DFT results

Compound; Symmetry; Case; Theory; Remark; Result; measured
Lu₆CoO₁₂; R3̄, No. 148; -; OFR2; -; "mean density of states in a window of roughly ±0.4 eV centred on EF 0.568 states/eV per atom; spin polarization near the Fermi level -47.92 %; maximum local spin moment 1.360 Bohr magnetons"; -
HfTaPt10; C2/m; -3% biaxial strain in the (001) plane, other dimensions held; r²SCAN+D3(BJ); -; mean density of states in a window of roughly ±0.4 eV centred on EF 0.664 states/eV per atom; -
RuNi3Si8; Pm-3m; +1.6% biaxial strain in the (001) plane; HSE06; -; mean density of states in a window of roughly ±0.4 eV centred on EF 0.174 states/eV per atom; -
MoSe₂; Pa3̄, No. 205; -; HISS; -; "mean density of states in a window of roughly ±0.4 eV centred on EF 0.022 states/eV per atom; spin polarization near the Fermi level -29.88 %; maximum local spin moment 2.312 Bohr magnetons"; -
Pd₄Ni; C2/m, No. 12; -; WC; -; "mean density of states in a window of roughly ±0.4 eV centred on EF 1.552 states/eV per atom; spin polarization near the Fermi level -29.50 %; maximum local spin moment 0.895 Bohr magnetons"; -
V5Cr3; R32; -; HSE06; -; "mean density of states in a window of roughly ±0.4 eV centred on EF 0.684 states/eV per atom; highest zone-center phonon frequency of the computed cell 323.3 cm^-1; enthalpy of mixing ΔH_mix with respect to pure Pm3̄n chromium and Pm3̄n vanadium -25.06 meV per atom"; -
La₃Bi₆Sb₂As; C2/m, No. 12; -; LDA; -; "mean density of states in a window of roughly ±0.4 eV centred on EF 0.541 states/eV per atom; formation energy referenced to the P4/mmm phases of LaBi₂Sb and LaBi₂As -0.967 meV per atom"; -
CaZrSb₂; Cm, No. 8; -; PBEsol; -; mean density of states in a window of roughly ±0.4 eV centred on EF 0.352 states/eV per atom; -
PtMn; P4/mmm, No. 123; +1.6% axial strain in the [001] direction; LDA (VWN); doubtful: the run may have ended in a false, metastable or unconverged electronic or spin state; "mean density of states in a window of roughly ±0.4 eV centred on EF 0.638 states/eV per atom; maximum local spin moment 3.554 Bohr magnetons"; unstrained PtMn (P4/mmm): ordered moment 4.3 μB (for Mn, neutron diffraction)
L10 MnPd; P4/mmm; -0.5% biaxial strain in the (001) plane; HSE06; -; "mean density of states in a window of roughly ±0.4 eV centred on EF 0.239 states/eV per atom; highest zone-center phonon frequency of the computed cell 211.2 cm^-1; maximum local spin moment 4.512 Bohr magnetons; strain energy 0.387 meV per atom; half-trace of the in-plane stress tensor (compression negative) -0.704 GPa"; unstrained MnPd (CuAuI type, P4/mmm): ordered moment 4.4 μB (for Mn, 298 K, neutron diffraction)
ordered MgTaI₀.₅Br₃.₅; Cm, No. 8; constrained to the Mg₂V₂IBr₇ lattice; r²SCAN; -; mean density of states in a window of roughly ±0.4 eV centred on EF 0.416 states/eV per atom; -
MgNi2P2; Fmmm; -; HSE12; -; mean density of states in a window of roughly ±0.4 eV centred on EF 0.272 states/eV per atom; -